Calculated properties

We ran HSE06 on P_S–V_S complex with both defects in the same S plane of free-standing monolayer 2H-MoS<sub>2</sub> and found that its preferred charge state when the Fermi level lies at the middle of the band gap is -1 e, its most positive stable charge state is 0.00 e and its lowest stable charge state is -1 e.
When in-layer W_int in 2H-WS<sub>2</sub> (free-standing monolayer, ε<sub>xx</sub> = ε<sub>yy</sub> = +2%) is calculated with rev-vdW-DF2, the preferred charge state when the Fermi level lies at the middle of the band gap is 0.00 e.
We ran HSE06 on Ga_B in free-standing monolayer h-BN and found that its preferred charge state when the Fermi level lies at the middle of the band gap is 0.00 e, its most positive stable charge state is 0.00 e and its lowest stable charge state is -1 e.
When freestanding 2H-WSe<sub>2</sub> (monolayer, 2% biaxial tensile strain) with one adsorbed O atom is calculated with dielectric-dependent range-separated hybrid r2SCAN, the preferred charge state when the Fermi level lies at the middle of the band gap is 0.00 e and the exclusively stable charge state is 0.00 e.
We ran r2SCAN+rVV10 on an Cu atom at an interstitial site inside a suspended 2H-MoTe<sub>2</sub> monolayer and found that its preferred charge state when the Fermi level lies at the middle of the band gap is 0.00 e.
We ran rev-vdW-DF2 on As on Se's site in free-standing monolayer 2H-MoSe2 and found that its preferred charge state when the Fermi level lies at the middle of the band gap is -1 e.